- Rb2CdF6 (Fm-3m): WC formation energy -1.89 eV atom⁻¹
- titanium molybdenum gallium carbide (TiMo2GaC2) (P63/mmc, #194): HSE formation energy -0.52 eV atom⁻¹
- cesium cadmium selenide (Cs2CdSe2) (Ibam, #72): GGA-PBEsol formation energy -1.02 eV atom⁻¹
- Al7As2Sb5 (R3m, #160): DFT-LDA (remark: doubtful: it includes the strain energy of another functional's geometry) formation energy -0.25 eV atom⁻¹
- AlN3SiSr (P21, #4): r²SCAN formation energy -1.47 eV atom⁻¹
- potassium sodium tantalum oxide (K2NaTaO8) (I-42m, #121): AM05 formation energy -1.56 eV atom⁻¹
- As4B2Ga5Sb3 (R3m, #160): GGA-PBEsol formation energy 0.05 eV atom⁻¹
- VMoN (P4/nmm): r2SCAN+SOC formation energy -0.75 eV atom⁻¹
- iridium silicide (Ir2Si3) (P-3m1, #164): DFT-LDA formation energy -0.50 eV atom⁻¹
- HfTa2V3C6 (P4mm): HSE (remark: doubtful: it includes the strain energy of another functional's geometry) formation energy -0.58 eV atom⁻¹
- Ba2SbAs3Bi2 (P1): GGA-PBEsol formation energy -0.50 eV atom⁻¹
- IrZnGa intermetallic (P-62m, #189): r²SCAN formation energy -0.33 eV atom⁻¹
- Rb2Ga2Br5Cl (P1): GGA-PBEsol formation energy -1.38 eV atom⁻¹
- calcium vanadium palladium oxide (CaV2PdO8) (P-3, #147): r²SCAN formation energy -2.13 eV atom⁻¹
- BaAg4La intermetallic (F-43m, #216): LAK formation energy -0.08 eV atom⁻¹
- NiAgIn intermetallic (F-43m, #216): HSE formation energy 0.11 eV atom⁻¹